Calculated properties

Zn4TeSeS2 (#6), 2/2 superlattice / r2SCAN / formation energy: -0.79 eV per atom
FeScBi2O6 (#146), 1/1 superlattice / PBE / density: 7.518 g/cm³ / mean distance to the nearest neighbour: 2.071 Å / lattice constant a: 5.714 Å / lattice constant c: 14.40 Å / mean distance from Fe to its 6 nearest neighbours: 2.090 Å / mean distance from Sc to its 6 nearest neighbours: 2.134 Å
PtSSe, sheet / r2SCAN+rVV10 / formation energy: -0.38 eV per atom
Cd2ZnMgTe4 (#115), 2/2 superlattice / PBEsol / density: 5.293 g/cm³ / mean distance to the nearest neighbour: 2.740 Å / lattice constant a: 4.498 Å / lattice constant c: 25.59 Å / mean distance from Mg to its 4 nearest neighbours: 2.775 Å / mean distance from Zn to its 4 nearest neighbours: 2.662 Å